TiPtAl5 in P4/mmm; DFT (r2SCAN); density of electronic states g(E) within roughly 0.4 eV on either side of the Fermi level: 0.440 states/eV per atom
ordered Sc0.625In0.375N in Pmmm, neutral scandium vacancy defect (site 1 of 2), 32-atom cell, chemical potentials of the pure elements; r2SCAN+SOC (remark: doubtful: it includes the strain energy of another functional's geometry); energy of formation: 9.8 eV
InGeTe3 in P-31m; r2SCAN+D3(BJ)-ATM; ΔEf: -0.3 eV atom⁻¹
BaCuAsS4 in I-4; PET-OMat-S (machine-learned potential); G_VRH: 11.41 GPa; E_VRH: 30.20 GPa; elastic modulus C11: 58.69 GPa; elastic modulus C12: 22.95 GPa; elastic modulus C13: 23.50 GPa; elastic modulus C33: 25.90 GPa
rutile TiO2 in P42/mnm, Y substituting for Ti, 1 in 8; vdW-DF3-opt1; substitutional energy: 1.5 eV
FeBi2 in I4/mcm, (101) surface, 10.9 Å film; DFT (r2SCAN) (remark: doubtful: it includes the strain energy of another functional's geometry); surface energy σ: 0.3 J/m²
Be2SbN3 in Cmc21; PBEsol+D3(BJ); ΔEf: -0.5 eV atom⁻¹
Ti3TaGe2Si6 in C222, neutral titanium vacancy defect (next to 4 Ge and 6 Si), supercell of 48 atoms; hybrid DFT (HSE06); density of electronic states g(E) within roughly 0.4 eV on either side of the Fermi level: 0.231 states/eV per atom
TiNb4 (100) in C2/m, film thickness 13.4 Å; SG4; vacuum work function: 3.6 eV
IrRh2Pt in P4/mmm, gold-for-rhodium substitution, substitution level 1/16; r2SCAN-L (remark: doubtful: it includes the strain energy of another functional's geometry); substitutional energy: 0.9 eV
LaIrGe2, (001)-oriented slab, roughly 9 Å in thickness, outermost Ir sites occupied by Ni; BEEF-vdW; vacuum work function: 4.0 eV
Y5CuIn4 in P4/mmm; PET-OMat-S (machine-learned potential) (remark: without LO-TO splitting); highest-frequency Γ mode without LO–TO splitting: 146 cm^-1
CdHgZn2Sn4Sb8 in C2; DFT-PBEsol; density of electronic states g(E) within roughly 0.4 eV on either side of the Fermi level: 0.190 states/eV per atom; mixing enthalpy with respect to Ama2 HgZnSn2Sb4 and Ama2 CdZnSn2Sb4: 0.256 meV/atom
VW5N6 in P-6m2, oxygen-for-nitrogen substitution (site 1 of 3), substitution level 1/24; hybrid DFT (HSE06) (remark: doubtful: it includes the strain energy of another functional's geometry); substitutional energy: -0.4 eV
LiBa5Nb4O15 in R-3m, fluorine-for-oxygen substitution (site 1 of 3), substitution level 1/15; r2SCAN+D3(BJ); density of electronic states g(E) within roughly 0.4 eV on either side of the Fermi level: 0.200 states/eV per atom
ordered Mg0.25Zn0.75O in Cc, neutral zinc interstitial, 32-atom cell, chemical potentials of the pure elements; hybrid DFT (HSE06) (remark: doubtful: it includes the strain energy of another functional's geometry); energy of formation: 4.4 eV